With LAK ΔSCF on r2SCAN geometries, we obtain for a Zn atom (neighbours O at 1.94, 2.02, 2.08 and 2.24 Å; H at 1.78 Å; nearest metal Zn at 2.93 Å; 1.78 Å from the defect) at interstitial H (charge -1; as H on metal; nearest metals Zn at 1.8 Å, Ga at 1.8 Å, In at 2.1 Å, In at 2.7 Å and Zn at 3.1 Å) in InGaZnO$_{4}$ in the amorphous state (remark: not checked against measurements; a learned potential made the glass; usually not the lowest form at this charge; without the cell's charged background, about 0.2 eV higher per unit of positive charge) a core-level Zn 2p binding-energy shift (relative to its element's mean in the defect-free film) of -0.54 eV.